Computed values

- N on O's site near the interface of amorphous SiO2 on amorphous InGaZnO4, 1.3 Å into the amorphous SiO2 from interface 1, at a site bonded to 2 Si + 1 Zn: TASK (remark: one site in one model; one charge is only metastable; the same calculation in HSE06 missed its lab check) (+1/0) charge transition level above the VBM of amorphous InGaZnO4 -0.28 eV